With a mean-field microkinetic model on r²SCAN+rVV10//rev-vdW-DF2 (worse than guessing on published processes), we obtain for thermal ALD of Ni2Si on Ni-terminated δ-Ni2Si(100) (axes b < a < c) from Ni(iPr-amd)2, then SiH4 (doses: 10 Pa for 2 s then 100 Pa for 10 s, with 5 s purges, iPr-amd: N,N'-diisopropylacetamidinate) (remark: this model missed its lab check; growth from the precursor alone may be false; the model has no sink for the precursor's carbon, so any that stays limits growth; saturation is unsure, as dense layers rebuild the surface; unlimited, CVD-like growth from an endless supply of gas, off the film's composition, with solid C favoured; the precursor alone deposits more if its residues can form a compound) a net Ni growth per cycle (300 °C) of 2.5 atoms/nm², a net Si growth per cycle (300 °C) of 4.9 atoms/nm², a net Ni growth per cycle (400 °C) of 18 atoms/nm² and a net Si growth per cycle (400 °C) of 36 atoms/nm².

With a mean-field microkinetic model on RPBE//rev-vdW-DF2 (worse than guessing on published processes), we obtain for thermal ALD of NiSi on Ni/Si-terminated NiSi(111) from NiCp2, then Si2Cl6, then H2 (doses: 10 Pa for 2 s then 100 Pa for 10 s then 100 Pa for 10 s, with 5 s purges) (remark: this model missed its lab check; the model has no sink for the precursor's carbon, so any that stays limits growth; no growth of NiSi; that may be false, as this functional puts deposition too far uphill) a net Ni growth per cycle (400 °C) of 0.00 atoms/nm² and a net Si growth per cycle (400 °C) of 0.00 atoms/nm².

With a mean-field microkinetic model on rev-vdW-DF2 (worse than guessing on published processes), we obtain for thermal ALD of NiSi2 on Si-terminated NiSi2(111) from Ni(CH2CHCH2)2, then SiH3N(CH3)2 (doses: 10 Pa for 2 s then 100 Pa for 10 s, with 5 s purges) (remark: this model missed its lab check; growth from the precursor alone may be false; the model has no sink for the precursor's carbon, so any that stays limits growth; saturation is unsure, as dense layers rebuild the surface; self-limited growth, off the film's composition, with solid C favoured; the amount may depend on the film's assumed reach) a net Ni growth per cycle (100 °C) of 7.7 atoms/nm² and a net Si growth per cycle (100 °C) of 9.1 atoms/nm².